Simulation summary

We ran PBE on orthorhombic TiGeO4 in Cmmm and found that its calculated energy band gap is 1.29 eV.